DFT results

| compound | symmetry | functional | calculated band gap with SOC [eV] |
|---|---|---|---|
| YAu2Si | Pnma | r2SCAN | 0.00 |
| LaRh<sub>2</sub>Sn | No. 194 | r2SCAN | 0.00 |